DFT results

Hf4GePN2 in No. 187, (11-20) facet, 8.2 Å slab / r2SCAN / mean distance to the nearest neighbour 2.290 Å / distance between the film's outermost nuclei 7.228 Å / shortest distance between two atoms 2.118 Å
NbRu3Ge2 in No. 123, (110) facet, 8.5 Å slab / r2SCAN / mean distance to the nearest neighbour 2.579 Å / distance between the film's outermost nuclei 6.780 Å / shortest distance between two atoms 2.498 Å
MnFeNi2 in R3m, (11-20) surface, 4.9 Å film / PBEsol (remark: doubtful) / mean distance to the nearest neighbour 2.364 Å / distance between the film's outermost nuclei 3.727 Å / shortest distance between two atoms 2.350 Å
ZrTa2NbN4 in P4mm, (110) surface, 8.8 Å film / r2SCAN / mean distance to the nearest neighbour 2.153 Å / distance between the film's outermost nuclei 7.127 Å / shortest distance between two atoms 2.087 Å
HfNbTi2C4 in No. 8, (010) facet, 6.3 Å slab / r2SCAN / mean distance to the nearest neighbour 2.052 Å / distance between the film's outermost nuclei 4.678 Å / shortest distance between two atoms 2.011 Å
V2NbTa2C5 in No. 139, (110) facet, 6.5 Å slab / r2SCAN / mean distance to the nearest neighbour 2.071 Å / distance between the film's outermost nuclei 4.673 Å / shortest distance between two atoms 1.931 Å
Hf2WTiO8 in No. 71, (001) facet, 10.1 Å slab / r2SCAN / mean distance to the nearest neighbour 1.975 Å / distance between the film's outermost nuclei 9.181 Å / shortest distance between two atoms 1.841 Å
BaYZn2Ge2, (11-20)-oriented film, ≈8-Å-thick layer with the outermost Zn substituted by Cd, indices in the ordered crystal's lattice basis / PBEsol / mean distance to the nearest neighbour 2.720 Å / height between the outermost atoms 7.093 Å / distance from a replaced site to the nearest atom of the rest of the film 2.586 Å
Ca2Cu2Ga, (100)-oriented film, thickness of about 8 Å, with substitution of the outermost Ca by Cd / PBEsol / mean distance to the nearest neighbour 2.619 Å / height between the outermost atoms 6.346 Å / distance from a replaced site to the nearest atom of the rest of the film 2.764 Å
LaPdGe2Si in I4mm, (100) surface, 4.4 Å film / r2SCAN / mean distance to the nearest neighbour 2.628 Å / distance between the film's outermost nuclei 2.548 Å / shortest distance between two atoms 2.447 Å
Mg2InN in R-3m, (11-20) surface, 8.0 Å film / r2SCAN / mean distance to the nearest neighbour 2.305 Å / distance between the film's outermost nuclei 6.257 Å / shortest distance between two atoms 1.983 Å
Au8Zn2Sn in No. 12, (100) facet, 14.1 Å slab / PBEsol / mean distance to the nearest neighbour 2.658 Å / distance between the film's outermost nuclei 12.58 Å / shortest distance between two atoms 2.525 Å
Li4BaAs2 in No. 166, (10-11) facet, 11.4 Å slab / HSE06 / mean distance to the nearest neighbour 2.690 Å / distance between the film's outermost nuclei 11.49 Å / shortest distance between two atoms 2.529 Å
Sr3Al2Ge4 in No. 12, (110) facet, 15.8 Å slab / r2SCAN / mean distance to the nearest neighbour 2.740 Å / distance between the film's outermost nuclei 14.88 Å / shortest distance between two atoms 2.499 Å
TaMoS3Te in No. 10, 2D form, 2 ML / r²SCAN+rVV10 / mean distance to the nearest neighbour 2.472 Å / height between the outermost atoms 10.11 Å / mean spacing of the layers 6.841 Å
Li2CeN2 in No. 164, (10-11) facet, 10.7 Å slab / r2SCAN / mean distance to the nearest neighbour 2.116 Å / distance between the film's outermost nuclei 9.322 Å / shortest distance between two atoms 2.050 Å
NbW4Mo in No. 38, (010) facet, 9.5 Å slab / r2SCAN / mean distance to the nearest neighbour 2.604 Å / distance between the film's outermost nuclei 7.864 Å / shortest distance between two atoms 2.452 Å
SrLaAgIn in No. 216, (110) facet, 11.0 Å slab / r2SCAN / mean distance to the nearest neighbour 3.194 Å / distance between the film's outermost nuclei 9.070 Å / shortest distance between two atoms 3.132 Å
Tl2Cu2SnSe4 in No. 42, (110) facet, 8.0 Å slab / HSE06 / mean distance to the nearest neighbour 2.579 Å / distance between the film's outermost nuclei 7.096 Å / shortest distance between two atoms 2.367 Å
InSbSeTe2 in R-3m, sheet, 2 layers / HSE06+D3 / mean distance to the nearest neighbour 2.911 Å / height between the outermost atoms 16.83 Å / mean spacing of the layers 9.961 Å
La6PSb5 in C2/m, (010) surface, 6.8 Å film / r2SCAN / mean distance to the nearest neighbour 3.124 Å / distance between the film's outermost nuclei 4.710 Å / shortest distance between two atoms 2.984 Å
BaInP in Pnma, (100) surface, 7.6 Å film / r2SCAN / mean distance to the nearest neighbour 2.675 Å / distance between the film's outermost nuclei 5.983 Å / shortest distance between two atoms 2.440 Å
ScNiAlN in No. 129, (101) facet, 9.4 Å slab / r2SCAN / mean distance to the nearest neighbour 2.057 Å / distance between the film's outermost nuclei 8.221 Å / shortest distance between two atoms 1.842 Å
Pt3Cu7 in No. 12, (010) facet, 7.5 Å slab / r2SCAN / mean distance to the nearest neighbour 2.549 Å / distance between the film's outermost nuclei 5.567 Å / shortest distance between two atoms 2.535 Å